{"formula": "α-cristobalite SiO2(101) with a single-silanol density of 4.9 nm⁻²", "case": "band of the Si-O stretch of OH bonded to Hf and Si (mixed with the motion of the slab's own bonds; one mode per cell) at the reacting site after the step O-HfCl3* + H2S → O-HfCl2(SH)* + HCl (earlier: HfCl4 binds at O-H and loses Cl as HCl), 1.6 nm² supercell", "xc": "r2SCAN+rVV10", "remark": "the product may have lower forms", "average bond length for the stretching mode [Å]": 1.677, "Cartesian harmonic force constant k coupling the two atoms along their bond [eV/Å²]": 18.5, "contribution of the assigned motion to the band [%]": 68}
{"formula": "monoclinic hafnium oxide", "sg": "P2_1/c, monoclinic", "case": "carbon replacing oxygen neighboring interstitial hydrogen (C_O–H_i), on O bonded to 3 Hf at 2.08 Å on average, magnetization 0 μB per cell at charge +3 and 1 μB per cell at charge +2, not the lowest-energy form at charge +2", "xc": "r2SCAN", "remark": "it has rearranged away from the named sites; one charge is never the lowest (negative U); the host also self-traps holes; from an extrapolated curve; such barriers missed their lab check, and real ones can be far lower", "Marcus hole-capture barrier, q = +2 [eV]": 1.96}